Relaxed structures from a DFT study of the etch step *Ga + *OH + HCl(g) → *Ga-Cl + H2O(g) (HCl turning OH into H2O) on GaAs(110), with one OH on each top Ga and one H on each top As

They can include metastable forms and reference structures, such as a clean host or a free molecule. Learned potentials proposed many of the starting structures, and made any amorphous part.

A slab (As30ClGa30H23O11), relaxed in r2SCAN+rVV10 with the first 42 atoms held:
95
Lattice="11.9803 0 0 0 11.2952 0 0 0 27.5" pbc="T T F"
H 0.693 4.458 6.005
H 4.683 4.457 6.003
H 8.671 4.458 6
H 0.688 10.106 6.002
H 4.677 10.106 6
H 8.676 10.107 6.001
O 3.862 4.509 6.504
O 7.853 4.507 6.505
O 11.853 4.505 6.507
O 3.858 10.156 6.504
O 7.857 10.155 6.505
O 11.848 10.156 6.504
H 2.028 2.266 6.864
H 6.022 2.264 6.863
H 10.014 2.266 6.864
H 2.027 7.912 6.863
H 6.022 7.912 6.863
H 10.016 7.911 6.863
Ga 0.007 5.607 7.942
Ga 4 5.609 7.94
Ga 7.993 5.608 7.94
Ga 0.006 11.257 7.94
Ga 3.999 11.257 7.94
Ga 7.994 11.256 7.94
As 2.003 1.36 8.065
As 5.997 1.359 8.065
As 9.991 1.36 8.066
As 2.004 7.007 8.065
As 5.997 7.007 8.065
As 9.991 7.006 8.065
Ga 1.995 2.848 10.015
Ga 5.989 2.847 10.014
Ga 9.982 2.848 10.015
As 0 4.254 9.992
As 3.993 4.253 9.988
As 7.986 4.253 9.988
Ga 1.995 8.495 10.015
Ga 5.989 8.495 10.014
Ga 9.983 8.493 10.014
As -0.001 9.901 9.988
As 3.993 9.901 9.988
As 7.987 9.9 9.988
Ga -0.001 -0.001 11.996
Ga 3.993 0.002 11.994
Ga 7.983 0.004 11.986
As 1.997 1.416 11.992
As 5.989 1.419 11.998
As 9.982 1.413 11.992
Ga 3.998 5.65 11.992
Ga 7.987 5.646 11.996
Ga 11.976 5.658 11.988
As 1.998 7.064 11.996
As 5.991 7.064 11.994
As 9.981 7.067 11.994
Ga 5.997 2.842 13.987
Ga 9.981 2.839 13.973
Ga 1.999 2.875 13.95
As 4.005 4.259 13.999
As 7.99 4.253 14.004
As 11.97 4.254 13.98
Ga 1.981 8.483 13.985
Ga 5.994 8.483 13.982
Ga 9.983 8.493 13.978
As 3.99 9.884 13.997
As 7.985 9.894 13.978
As 11.979 9.905 14.007
As 6.023 1.336 15.934
As 2 1.403 15.898
As 10 1.353 15.926
As 1.992 6.978 15.924
As 6.003 7.011 15.939
As 9.994 7.013 15.928
Ga 3.985 0.006 15.987
Ga 11.972 5.587 16.032
Ga 8.026 11.21 16.033
Ga 4.009 5.608 16.054
Ga 8 5.614 16.053
Ga 0.026 11.263 16.059
H 6.004 2.234 17.142
H 2.065 2.294 17.108
H 10.007 2.263 17.125
H 1.977 7.873 17.132
H 6.026 7.929 17.13
H 10.01 7.927 17.122
O 11.828 4.446 17.438
O 8.035 9.972 17.352
O 3.894 4.486 17.475
O 7.875 4.496 17.477
O 11.971 10.177 17.505
Cl 3.81 10.049 17.788
H 0.851 10.139 17.939
H 8.699 4.447 17.972
H 0.617 4.474 18.017
H 4.704 4.474 17.995
H 8.561 10.23 18.115
